We ran r2SCAN on the neutral Cu self-interstitial in AuCu2La2 [P4/mbm] (vs. pure elements, 30 atoms/cell) and found that its defect formation energy is 0.62 eV.
We ran optB88-vdW on the (100) surface of MgLu2Ge2 [P4/mbm] (14.1 Å film) and found that its work function is 3.17 eV.
When a sheet of TaW2SnS8 [Cm] (1 layer) is calculated with LDA, the calculated band gap is 0.00 eV.
Experimentally, GeMgP2 (sphalerite, F-43m) has a band gap of 2.0 eV. We ran GW (G0W0 from HSE06) on GeMgP2 [I-42d] and found that its calculated widest gap near the Fermi level is 2.013 eV and its calculated gap between filled and empty levels is 2.013 eV.
We ran MACE-MPA-0 (machine-learned potential) on a neutral As antisite on the P site (site 2 of 7) in AlAsIn7P7 [Pm] (vs. pure elements, 32 atoms/cell) and found that its defect formation energy is 0.04 eV.
We ran PBEsol on CuY3 [P4/mmm] and found that its density of states within about 0.2 eV of the Fermi level is 1.343 states/eV per atom and its mean Fermi velocity is 2.552 10⁵ m/s.
When a neutral Ga antisite on the Sb site (site 1 of 2) in As5Ga7Sb2 [P1] (vs. pure elements, 28 atoms/cell) is calculated with HSE06 (remark: doubtful: it includes the strain energy of another functional's geometry), the defect formation energy is 1.80 eV.
We ran LDA on the (101) surface plane of Cl4Cs2I2Te [I4/mmm] (t_film = 12.5 Å) and found that its ionization potential is 6.08 eV.
When Al2Ba6InSn3 [Cm] is calculated with r2SCAN, the mean distance from Al to its 3 nearest neighbours is 2.782 Å and the mean distance from In to its 3 nearest neighbours is 2.940 Å.
When the neutral Te self-interstitial in Cd5Te7Zn2 [R3m] (vs. pure elements, 42 atoms/cell) is calculated with PET-OMat-S+D3(BJ) (machine-learned potential), the defect formation energy is 1.38 eV.
We ran HSEsol on a (100)-oriented film of Al2AuLaPt (ca. 9 Å thick, in the ordered crystal's own setting, outermost Al sites occupied by Mg) and found that its work function is 3.67 eV.
When the (010) surface plane of CdCuGaS3 [Cm] (t_film = 5.7 Å) is calculated with r2SCAN+SOC (remark: doubtful: it includes the strain energy of another functional's geometry), the surface energy is 0.50 J/m².
We ran BEEF-vdW on Ga2Sn4BiAs [I-4] and found that its density of states within about 0.4 eV of the Fermi level is 0.174 states/eV per atom and its energy of mixing from GaSn2Bi and GaSn2As in the I-42d structure is 11.59 meV/atom.
Measurements on Se (phase not stated) find a work function of 5.9 eV (clean surface in vacuum). We ran LDA on the (111) surface plane of Se [Pm-3m] (t_film = 16.1 Å) and found that its work function is 5.16 eV.
When Hg5SeTe4 [Cm] is calculated with PBEsol (remark: doubtful: it relaxed to a cell whose proportions differ from the given one's by over 8%), the lowest optical phonon at the zone centre (negative if imaginary) is 16.01 cm⁻¹.
When Ag at the Pb position (site 1 of 2) in NbO6Pb2Zr [R3m] (1 of 8 replaced) is calculated with SevenNet-l3i5 (machine-learned potential), the substitution energy is 0.05 eV.
When Ge9Si6Sn [R3m] is calculated with r2SCAN, the lattice constant a is 3.985 Å and the lattice constant c is 78.21 Å.
We ran r2SCAN on a neutral Rh antisite on the Pd site (site 1 of 3) in Ca4Pd3Rh [P4/mmm] (vs. pure elements, 32 atoms/cell) and found that its defect formation energy is 0.83 eV.
We ran PBEsol on L21 Co2MnSn (remark: doubtful: the average over energy may be far from the value at the Fermi level itself, and can even change the other way) and found that its spin polarisation near the Fermi level is 48.94 %.
When NiCu3O6 [Cmmm] is calculated with r2SCAN, the lattice constant a is 7.140 Å, the lattice constant b is 9.493 Å and the lattice constant c is 2.876 Å.
When a neutral missing Ga atom (site 1 of 4) in AlGa9Mg2 [P4/mmm] (vs. pure elements, 24 atoms/cell) is calculated with vdW-DF2 (remark: doubtful: it includes the strain energy of another functional's geometry), the defect formation energy is -1.12 eV.
We ran EAM (force field) on Pt8Ta [I4/mmm] and found that its elastic constant C44 is 67.46 GPa, its Poisson's ratio (Hill average) is 0.413, its longitudinal speed of sound in a polycrystal is 3.838 km/s, its transverse speed of sound in a polycrystal is 1.479 km/s and its elastic Debye temperature is 200.9 K.
When Ge at the Bi position (site 2 of 2) in Bi2O5Sr2 [P2_1/m] (1 of 8 replaced) is calculated with optPBE-vdW, the net spin moment of the cell is 1 μB and the largest spin moment on one atom is 0.233 μB.
We ran HSE06 on Pb at the Ga position in AsGaInSb [P-4m2] (dopant: Pb, 12.5%) and found that its calculated gap between filled and empty levels is 0.000 eV.